DFT results

C on Si's site next to a vacancy of N in beta-Si3N4 (space group P63/m) (on the N site with 3 Si neighbours at a mean 1.74 Å, net spin 0 μB at charge -1 and 1 μB at charge -2, in a metastable form at charge -1) was studied in hybrid DFT (HSE06) (remark: such energies were too low in their lab check), where its vertical emission energy if radiative (electron capture at charge -1) equals 1.07 eV, its vertical photoionization energy (electron release from charge -2) equals 2.79 eV, its vertical emission energy if radiative (hole capture at charge -2) equals 2.97 eV and its vertical photoionization energy (hole release from charge -1) equals 4.70 eV.
C_O in A-lanthanum(III) oxide (N↑ − N↓ equivalent to 2 μB at q = +2 and 1 μB at q = +1) was studied in DFT (r2SCAN) (remark: one charge is never the lowest (negative U); such energies were too low in their lab check), where its vertical emission energy if radiative (electron capture at charge +2) equals 0.99 eV and its vertical photoionization energy (electron release from charge +1) equals 2.91 eV.